When a Ti3VAl2N2(11-20) slab (space group P3m1) (t_film = 7.3 Å) is calculated with LDA (remark: doubtful: it includes the strain energy of another functional's geometry), the surface energy is 2.63 J/m².

We ran SevenNet-0 (machine-learned potential) on an Au5Ag4Zn(110) slab (space group P4/mmm) (t_film = 8.1 Å) and found that its surface energy is 0.80 J/m².

When the (11-20) surface of GdTlSe2 (space group R-3m) (6.2 Å film) is calculated with PET-OMat-S (machine-learned potential), the surface energy is 0.59 J/m².

We ran PET-OMAD-S (machine-learned potential) on an Ir2Rh(10-11) slab (space group P-3m1) (t_film = 11.0 Å) and found that its surface energy is 3.03 J/m².

We ran r²SCAN on a PbSnSSe(010) slab (space group Cm) (t_film = 12.6 Å) and found that its surface energy is 0.14 J/m².

When a LaGa4Al(110) slab (space group Cmcm) (t_film = 12.9 Å) is calculated with r²SCAN+SOC (remark: doubtful: it includes the strain energy of another functional's geometry), the surface energy is 0.66 J/m².

We ran PBEsol on a CaTaNO2(100) slab (space group I4/mcm) (t_film = 8.1 Å) and found that its surface energy is 1.31 J/m².

When an IrF4(010) slab (space group Fdd2) (t_film = 9.5 Å) is calculated with r²SCAN, the surface energy is 0.68 J/m².

We ran r²SCAN+SOC on the (110) surface of IrRh2Pt (space group P4/mmm) (9.6 Å film) and found that its surface energy is 2.66 J/m².

We ran r²SCAN+D3(BJ)-ATM+SOC on a TiNbMo(11-20) slab (space group P3m1) (t_film = 8.9 Å) (remark: doubtful: it includes the strain energy of another functional's geometry) and found that its surface energy is 2.59 J/m².

When the (10-10) surface of WTi2O6 (space group P-31m) (4.3 Å film) is calculated with PET-OMat-S (machine-learned potential), the surface energy is 1.49 J/m².

We ran r²SCAN+SOC on a Ga3NAsSb(010) slab (space group Cm) (t_film = 5.7 Å) (remark: doubtful: it includes the strain energy of another functional's geometry) and found that its surface energy is 0.56 J/m².